Computed values

the aqueous cleavage of the Si-Si bond of SiF3-SiH2F (a cluster model of silicon) by OH⁻, 3 further explicit waters, etchant at 1 mol/L, an alternative to the lowest path found, associative path by DLPNO-CCSD(T)/CBS//B3LYP-D4 plus ωB97M-V/SMD solvation (remark: this method missed its lab check; rough, as a constrained structure stands in for a saddle) → activation free energy at 25 °C (largest rise from the reactants or any earlier minimum) 78.2 kJ mol⁻¹
Si–N bond cleavage in Si(CH3)(OH)2-NHSiH3 (SiCN cluster model) by two HF molecules in aqueous solution, reactants plus 3 explicit H2O, preformed etchant complex conc. 1 M, associative mechanism by ωB97M-V/C-PCM//B3LYP-D4 (remark: this method missed its lab check; ωB97M-V's Si-N barriers are far below those from measured etch rates) → activation free energy at 25 °C (largest rise from the reactants or any earlier minimum) 41.4 kJ mol⁻¹, log10 of the pseudo-first-order Eyring rate constant per bond in s⁻¹ at 25 °C and 1 mol/L preassociated etchant 5.5